First-principles data

HSE gives Cd2PdY3 [P4/mmm] a compression modulus of 66 GPa. GGA-PBEsol predicts that CaRhZn2 [R3m] has a compression modulus of 63 GPa. GGA-PBEsol predicts that AsBrCl2Zn3 [Pm] has a compression modulus of 27 GPa. EAM (force field) gives CoCu4FeTa2 [Cmmm] a compression modulus of 158 GPa. GGA-PBEsol gives Pt2Ta5Zr [P-4m2] a compression modulus of 227 GPa. GGA-PBEsol predicts that Ni2O7PTa [Cm] (remark: not the ground state) has a compression modulus of 128 GPa. r²SCAN gives BaCa [Pm-3m] a compression modulus of 11 GPa. GGA-PBEsol predicts that GePbSi4 [P3m1] has a compression modulus of 68 GPa. GGA-PBEsol gives Au2SrZn2Zr [P-3m1] a compression modulus of 75 GPa. GGA-PBEsol predicts that Fe6Ge2SiSn3 [Immm] has a compression modulus of 183 GPa. GGA-PBEsol gives Pt2CuGe [Cmmm] a compression modulus of 206 GPa. PET-OMat-S+D3(BJ) (machine-learned potential) predicts that H4MgNa2 [I4/mmm] has a compression modulus of 33 GPa. GGA-PBEsol predicts that Ba2CdMg3Sb4 [C222] has a compression modulus of 38 GPa. SevenNet-0 (machine-learned potential) gives CdIrNiPb [F-43m] (remark: doubtful: the cell is unstable against strain in DFT) a compression modulus of 128 GPa. PET-OMAD-S (machine-learned potential) predicts that BaSiSr [Pnma] has a compression modulus of 27 GPa. PET-OMAD-S (machine-learned potential) gives CuGa2Pd4Y [P4/mmm] a compression modulus of 136 GPa. r²SCAN gives Al2CS [I-42d] a compression modulus of 122 GPa. GGA-PBEsol predicts that Al2InN4Sc [P2/m] has a compression modulus of 223 GPa. PET-OMat-S (machine-learned potential) gives Al3Pt4W [P4/mmm] a compression modulus of 207 GPa. MACE-MPA-0 (machine-learned potential) gives CoNb2Ru3 [R-3m] a compression modulus of 235 GPa. PET-OMAD-S+D3(BJ) (machine-learned potential) predicts that Cd2Be3S2Te3 [R3m] has a compression modulus of 60 GPa. GGA-PBEsol gives SSe2TeZn4 [P3m1] a compression modulus of 62 GPa. SevenNet-0 (machine-learned potential) predicts that Ge2V2Y [I4/mmm] has a compression modulus of 109 GPa. PET-OMat-S (machine-learned potential) gives Hf3PtZn2 [P-3m1] a compression modulus of 131 GPa. GGA-PBEsol gives N4Nb2WZr [P3m1] a compression modulus of 328 GPa. HSEsol predicts that PtPd2Au [P4/mmm] has a compression modulus of 217 GPa. PET-OMAD-S (machine-learned potential) gives BaInP [P3m1] a compression modulus of 35 GPa. PET-MAD-S 1.6 (machine-learned potential) gives C3HfTi2 [P-3m1] a compression modulus of 172 GPa. vdW-DF2 gives CsI3K2 [P-3m1] a compression modulus of 12 GPa. GGA-PBEsol gives TaNb5V4 [Amm2] a compression modulus of 187 GPa. GGA-PBEsol gives MnPd2Pt [P4/mmm] a compression modulus of 203 GPa. vdW-DF2 predicts that LiZnH3 [R-3c] has a compression modulus of 23 GPa.